Computed values

Formula; Space group; Case; Theory; Remark; Heat of formation [eV/atom]; experiment
trigonal I₃Sc; P3̄1m, no. 162; -; PBE+D3(BJ); -; -1.6; I3Sc (FeCl3 type, R-3): formation enthalpy = -552 kJ/mol (298 K)
C15 Al₂Sc; Fd3̄m, no. 227; -; DFT-PBEsol; -; -0.5; formation enthalpy = -141.6 kJ/mol (reaction calorimetry)
triclinic B₂Mg₂O₅; -; -; RPBE+D3; doubtful: it includes the strain energy of another functional's geometry; -2.6; -
trigonal CGe₆Si₅; P3m1, no. 156; -; DFT-PBEsol; -; 0.2; -
YScSi2O7; C2/c; C2 order with 33% unlike pairs; DFT-PBEsol; doubtful: it includes the strain energy of another functional's geometry; -3.3; -
tetragonal Ba₃Cr₂F₂O₅; I4/mmm, no. 139; -; PBE+U; -; -3.0; -
Ru2AuGa; P4/mmm; -; revPBE; -; 0.1; -
InCu7O4; C2/m; -; PBE+D4; doubtful: it includes the strain energy of another functional's geometry; -0.4; -
cubic CdCuLaPd; F4̄3m, no. 216; -; SevenNet-0 (machine-learned potential); -; -0.4; -
trigonal CdPbSeTe; P3m1, no. 156; -; DFT-PBE; -; -0.4; -
Sc5Ga2N7; R-3m; -; PET-MAD-S 1.6 (machine-learned potential); -; -1.6; -
Eu6FeNiTl; Immm; -; PBE+U; -; 0.0; -